Calculated properties

Formula	Case	Theory	Remark	Result
a-SiO₂ with a free-OH surface coverage of 1.4 groups/nm²	etch step (*O)3Si(OH) + HF(g) + NH3(g) → (*O)2SiF(OH) + *OH + NH3(g) (HF breaking the Si-O back bond, with NH3 as the proton's relay), Si center with Si-O distances of 1.62, 1.63, 1.65 and 1.66 Å before reaction, 1.66 Å bond cleaved, 1.45 nm² simulation cell	r2SCAN+rVV10	one patch of a glass that a learned potential made; one site of one small amorphous model; the saddle covers only a later part of the step; the saddle may be that of another motion; the surface is metastable, as it has a lower form	Si-F distance at the transition state (a bond that the reaction forms) 1.67 Å; N-H distance at the transition state (a bond that the reaction forms) 1.04 Å; O-H distance at the transition state (a bond that the reaction forms) 2.21 Å; F-H distance at the transition state (a bond that the reaction breaks) 2.59 Å; N-H distance at the transition state (a bond that the reaction breaks) 1.03 Å; Si-O distance at the transition state (a bond that the reaction breaks) 1.84 Å
4H-SiC(0001), with one H on each top Si atom	etch step (*C)3Si• + C2F6(g) → (*C)3SiF + CF3(CF2)(g) (the dangling bond taking F from C2F6), 0.98 nm² cell	r2SCAN+rVV10	on the hexagonally stacked one of this polytype's two terraces	Si-F distance at the transition state (a bond that the reaction forms) 2.17 Å; F-C distance at the transition state (a bond that the reaction breaks) 1.63 Å; lower bound on the transition state's imaginary frequency 680 cm-1